DFT results

crystal & space group & case & functional & remark & result \\
\hline
tetragonal CoCuSe₂ & P4̄m2 & - & LDA & not the ground state; doubtful: it includes the strain energy of another functional's geometry & ΔEf 0.0 eV/atom \\
cubic ordered Zr₀.₇₅Ti₀.₂₅O₂ & P4̄3m & 2.5 GPa & HSE06 & - & lattice parameter along the a axis 5.045 angstrom; density 5.812 g cm⁻³; mean distance to the closest neighbouring atom 1.989 angstrom; shortest bond length from O to its first coordination sphere 1.848 angstrom; d_max from O to its first coordination shell 2.090 angstrom; dilatation ΔV/V -1.045 % \\
Cu3NbTe4 & I-42m & - & PBEsol & - & compression modulus 61 GPa \\
cubic NiPtBa₂S₆ & Fm3̄m & 2 GPa & r2SCAN & - & average volume per atom 21 Å³/atom \\
hexagonal Lu₃O & P6₃/mcm & - & optB86b-vdW & - & DOS near EF (about ±0.2 eV) 0.944 states/eV per atom \\
rhombohedral Ga₆InN₄As₃ & R3m & (0001)-plane biaxial strain: +0.5% & r2SCAN & - & lattice strain Δd/d0 of the (0001) planes -0.246 % \\
Mn5Co & Amm2 & - & WC & - & DOS near EF (about ±0.2 eV) 1.247 states/eV per atom \\
rhombohedral FeCaSb₂O₆ & R3 & lattice parameters set to CaFeBi₂O₆ values & HSE06 & - & calculated electronic band gap 2.2 eV \\
tetragonal Pd₄Zr₃Sb₂As₂ & I4̄2m & - & r2SCAN & - & ΔEf -0.8 eV/atom \\
hexagonal Ni₇Pt & P6̄m2 & - & PET-OMat-S (machine-learned potential) & - & compression modulus 204 GPa \\
tetragonal Zr₄Mg₅ & I4/mmm & (110)-plane biaxial strain: -2% & MACE-MPA-0 (machine-learned potential) & - & average volume per atom 22 Å³/atom \\
orthorhombic SnFeAgSe₄ & Imma & (001)-plane biaxial strain: +1% & PBEsol & - & average volume per atom 22 Å³/atom \\
orthorhombic GaRhSc & Pnma & - & MACE-MPA-0 (machine-learned potential) & - & ΔEf -0.9 eV/atom \\
monoclinic Ni₄Pt₂Fe & C2/m & - & PET-OMat-S (machine-learned potential) & - & GH 90.55 GPa; polycrystalline Young's modulus (Hill) 233.9 GPa; Poisson's ratio (Voigt–Reuss–Hill average) 0.291; polycrystalline longitudinal sound velocity 4.837 km s⁻¹; transverse sound velocity vt of the polycrystalline aggregate 2.624 km s⁻¹; Debye temperature ΘD from the average sound velocity 377.8 K \\
K2InBiBr6 & R3 & - & optB86b-vdW & doubtful: it includes the strain energy of another functional's geometry & ΔEf -1.4 eV/atom \\
orthorhombic CIF₃ & Cmc2₁ & (010)-plane biaxial strain: -0.75% & SevenNet-0+D3(BJ) (machine-learned potential) & - & E(ε) − E(0) 0.101 meV per atom; mean biaxial stress (tension positive) -0.109 GPa \\
tetragonal TiHfCa₂O₆ & I4/m & 6 GPa & HSE06 & doubtful & conduction-band effective mass 0.91 m0 \\
monoclinic Ga₄InP₂N₂Sb & Cm & 5 GPa & rSCAN & - & DOS near EF (about ±0.2 eV) 0.102 states/eV per atom \\
GeSe & P63mc & - & PET-MAD-S 1.6 (machine-learned potential) & doubtful: it includes the strain energy of another functional's geometry & energy relative to the Pmma phase 229.2 meV per atom \\
monoclinic MgCu₂GeS₂Se₂ & C2 & - & PBEsol & - & average volume per atom 20 Å³/atom \\
δ-SnAu & - & - & AM05 & - & DOS near EF (about ±0.2 eV) 0.330 states/eV per atom; average Fermi velocity 11.71 10⁵ m/s \\
monoclinic Co₂Fe₃Mn₂ & Cm & +1.8% shear deformation between [010] and [001] & HSE12 & - & net magnetization 2.8 Bohr magnetons per atom \\
AmOI & - & two-dimensional (2D) nanosheet & HSE06 & doubtful & E_vac − E_CBM 4.6 eV \\
Ni8N & Fm-3m & no spin & r2SCAN & - & DOS near EF (about ±0.2 eV) 1.453 states/eV per atom \\